## hexagonal gallium nitride, B-on-Ga substitution complexed with an In-on-Ga substitution (BGa–InGa), charge state 0, C1 symmetry
RPBE at r2SCAN's lattice results
remark: the defect has a further local mode, which wasn't calculated
average distance between the defect B atom and 3 neighboring N atoms: 1.638 Å